Computed values

Formula & Space group & Theory & Result \\
\hline
TiSiS & #139 & r²SCAN & ρ 3.98 g/cm³; decomposition energy (negative if stable) 141 meV per atom; energy of cohesion 5.06 eV atom⁻¹; density of states at the Fermi level 0.66 per eV per atom \\
CdZn3Te4 & I-42m & r2SCAN+rVV10 & ρ 5.73 g/cm³; decomposition energy (negative if stable) 6 meV per atom; energy of cohesion 2.55 eV atom⁻¹ \\
RbY$_{5}$Te$_{14}$ & #11 & r2SCAN+rVV10 & ρ 5.93 g/cm³; energy of cohesion 4.06 eV atom⁻¹ \\
Li$_{7}$Mg$_{8}$Zn$_{18}$Ga$_{7}$O$_{40}$ & #1 & r²SCAN & ρ 4.61 g/cm³; decomposition energy (negative if stable) 32 meV per atom; energy of cohesion 4.36 eV atom⁻¹ \\